Computed values

Au(HF2)F4 [C2] | r2SCAN+rVV10 | avg. Bader vol. (Au): 11.4 Å³ | avg. Bader vol. (H): 0.8 Å³ | avg. Bader vol. (F): 13.5 Å³
C4H6CuO6 [P21/c] | r2SCAN+rVV10 | avg. Bader vol. (Cu): 9.5 Å³ | avg. Bader vol. (H): 4.3 Å³ | avg. Bader vol. (C): 6.4 Å³ | avg. Bader vol. (O): 14.8 Å³
TiFePt14 [P4/mmm] | r²SCAN | avg. Bader vol. (Ti): 8.5 Å³ | avg. Bader vol. (Fe): 9.4 Å³ | avg. Bader vol. (Pt): 16.0 Å³
Zr3CSe3 [P21/m] | r²SCAN | avg. Bader vol. (Zr): 13.3 Å³ | avg. Bader vol. (C): 16.2 Å³ | avg. Bader vol. (Se): 28.0 Å³
Ca2Ni3RhSb4 [P-4m2] | r²SCAN | avg. Bader vol. (Ca): 14.2 Å³ | avg. Bader vol. (Ni): 16.2 Å³ | avg. Bader vol. (Rh): 21.6 Å³ | avg. Bader vol. (Sb): 25.6 Å³
Rb3GdP2S8 [P21] | r2SCAN+rVV10 | avg. Bader vol. (Rb): 27.6 Å³ | avg. Bader vol. (Gd): 16.7 Å³ | avg. Bader vol. (P): 9.8 Å³ | avg. Bader vol. (S): 31.0 Å³
PdCu4Al5 [P4/mmm] | r²SCAN | avg. Bader vol. (Pd): 22.1 Å³ | avg. Bader vol. (Cu): 17.6 Å³ | avg. Bader vol. (Al): 7.9 Å³
C16H14CdO7 [P-1] | r2SCAN+rVV10 | avg. Bader vol. (Cd): 14.3 Å³ | avg. Bader vol. (H): 5.2 Å³ | avg. Bader vol. (C): 9.4 Å³ | avg. Bader vol. (O): 14.6 Å³
C8H7BrO3 [C2/c] | r2SCAN+rVV10 | avg. Bader vol. (C): 9.3 Å³ | avg. Bader vol. (H): 5.7 Å³ | avg. Bader vol. (O): 16.3 Å³ | avg. Bader vol. (Br): 33.6 Å³
full-Heusler LuNi2Sn | r²SCAN | avg. Bader vol. (Lu): 13.3 Å³ | avg. Bader vol. (Ni): 15.1 Å³ | avg. Bader vol. (Sn): 20.2 Å³
MnAu2(CN)8·8H2O [P-1] | r2SCAN+rVV10 | avg. Bader vol. (Mn): 9.9 Å³ | avg. Bader vol. (Au): 20.0 Å³ | avg. Bader vol. (C): 11.6 Å³ | avg. Bader vol. (O): 18.8 Å³ | avg. Bader vol. (N): 22.1 Å³ | avg. Bader vol. (H): 1.8 Å³
Sc2ZrNi9 [P63/mmc] | r²SCAN | avg. Bader vol. (Sc): 10.4 Å³ | avg. Bader vol. (Zr): 14.0 Å³ | avg. Bader vol. (Ni): 13.3 Å³
K2MgCr2O8·2H2O [P-1] | r²SCAN | avg. Bader vol. (K): 18.7 Å³ | avg. Bader vol. (Mg): 4.7 Å³ | avg. Bader vol. (Cr): 7.3 Å³ | avg. Bader vol. (O): 16.9 Å³ | avg. Bader vol. (H): 1.7 Å³
La4NiSe3 [P2/c] | r2SCAN+rVV10 | avg. Bader vol. (La): 23.7 Å³ | avg. Bader vol. (Ni): 28.9 Å³ | avg. Bader vol. (Se): 32.9 Å³
LaYRhIr [F-43m] | r²SCAN | avg. Bader vol. (La): 19.6 Å³ | avg. Bader vol. (Y): 14.7 Å³ | avg. Bader vol. (Rh): 23.9 Å³ | avg. Bader vol. (Ir): 27.7 Å³
V6C2N [P-31m] | r²SCAN | avg. Bader vol. (V): 10.6 Å³ | avg. Bader vol. (C): 10.8 Å³ | avg. Bader vol. (N): 10.1 Å³